Computed values

scheelite-type yttrium orthovanadate (I4<sub>1</sub>/a), gadolinium-on-yttrium substitution (Gd<sub>Y</sub>), 1 in every 4 substituted by DFT (r2SCAN) => energy of substitution 0.30 eV
Mo4S5Te3 (Pm), neutral S interstitial, 24-atom cell, from the pure elements by r²SCAN+D3(BJ)-ATM => formation energy 0.59 eV
Ga<sub>6</sub>V<sub>6</sub>Hf (Immm), neutral vanadium vacancy (Vac<sub>V</sub>) (site 1 of 2), 26 atoms/cell by r²SCAN+D3(BJ)-ATM => density of electronic states g(E) within roughly 0.4 eV on either side of the Fermi level 0.797 states/eV per atom
PtIrTiMg (I-4m2), palladium-on-platinum substitution (PdPt), 1 in every 8 substituted by DFT (r2SCAN) (remark: doubtful: the average over energy may be far from the value at the Fermi level itself, and can even change the other way) => density of electronic states g(E) within roughly 0.4 eV on either side of the Fermi level 0.339 states/eV per atom